Ga3SeS2, sheet | DFT (LDA) (remark: doubtful) | CBM depth below vacuum: 4.14 eV
trigonal Mg2SeTe(11-20) (space group P3m1), 13.2 Å slab | PBEsol+D3(BJ) | CBM depth below vacuum: 3.54 eV
orthorhombic Au2SrSiSe4(010) (space group I222), 7.7 Å slab | DFT-HSE06 | CBM depth below vacuum: 3.64 eV
Rh2O3(II), (100)-oriented surface, 7.2 Å slab | DFT-r2SCAN | CBM depth below vacuum: 4.15 eV